DFT results

Task: estimate the rVV10 result for a nanosheet of Te2As2S (two monolayers in the same orientation, tellurium above sulfur).
Answer: electron affinity 4.4 eV

Task: estimate the r²SCAN result for ZrTiSi2O8 (#119) ((1,1) superlattice).
Answer: computed band gap 2.9 eV

Q: What does MACE-MPA-0 (machine-learned potential) give for NiAuSn4 (#123)?
A: The volume is 24 Å³/atom.

Q: What does r²SCAN give for Ca2Mn2SbAsH2 (P4mm) (1 + 1 superlattice) (remark: not the ground state; doubtful: it includes the strain energy of another functional's geometry)?
A: The formation energy is -0.6 eV/atom.

Task: estimate the r²SCAN result for IrNi3 (Imm2).
Answer: density of states within about 0.4 eV of the Fermi level 1.289 states/eV per atom, spin polarisation near the Fermi level -53.57 % and largest spin moment on one atom 0.780 μB

Task: estimate the rigid-ion Morse (force field) result for MgZnO2 (#156) ((3,3) superlattice).
Answer: bulk modulus 134 GPa

Task: estimate the PBEsol result for Hf2InN (#166).
Answer: formation energy -1.1 eV/atom

Q: What does PBEsol give for YAgGe (#194)?
A: The volume is 21 Å³/atom.

Q: What does PBEsol give for MnCo2Ge (Fm-3m)?
A: The magnetic moment is 1.2 μB/atom.
In the lab, it shows a saturation moment per atom of 1.27 μB (low temperature compared to Tc, SQUID magnetometry).

Task: estimate the PBEsol result for beta-HgS (F-43m).
Answer: longitudinal speed of sound in a polycrystal 3.279 km/s, transverse speed of sound in a polycrystal 1.449 km/s and elastic Debye temperature 165.3 K
In experiments on HgS (cinnabar, P3121), the longitudinal speed of sound is 2.4 km/s and the transverse speed of sound is 1.27 km/s. In experiments on HgS (phase not stated), the Debye temperature is 152 K (calorimetric, extrapolated to 0 K).

Task: estimate the mBEEF result for BaHgO2 (#166) (remark: doubtful: it includes the strain energy of another functional's geometry).
Answer: formation energy -1.9 eV/atom

Q: What does MACE-MPA-0 (machine-learned potential) give for Mn2Pd4SiGe (#38) ((1,1) superlattice)?
A: The formation energy is -0.4 eV/atom.

Q: What does LDA give for Hf3Zr3Ge2N (#157) ((1,1) superlattice)?
A: The density of states within about 0.4 eV of the Fermi level is 0.825 states/eV per atom.

Task: estimate the r²SCAN result for ScCo3B2 (#191).
Answer: density of states within about 0.4 eV of the Fermi level 0.547 states/eV per atom

Task: estimate the HSE06 result for ScInTe2 (P-3m1) (1 + 1 superlattice).
Answer: computed band gap 0.0 eV

Task: estimate the AK13 result for Mg2SnSiN4 (#6) ((2,2) superlattice).
Answer: computed band gap 1.9 eV